Calculated properties

- Mg$_5$SeS$_4$ in I4/mmm, #139: derived from AMSET without the carriers' screening of phonons (r2SCAN's bands fitted to HSE06's, with spin-orbit coupling), and from the phonons' Boltzmann equation (r2SCAN+rVV10) peak p-type ZT at 300 K with the calculated lattice thermal conductivity 0.013